Simulation summary

Calculations on Mg diffusion along the Σ5 (310)[001] symmetric tilt grain boundary in bcc Mo with RPBE (remark: the same calculation in r2SCAN missed its lab check) yield an E(substitutional Mg) − E(most stable Mg state there) of 0.00 eV, an energy of the Mg–vacancy complex on Mo sites above the most stable Mg configuration there of 1.00 eV and an energy of the Mg interstitial/interstitialcy relative to the lowest-energy Mg configuration there of 1.85 eV.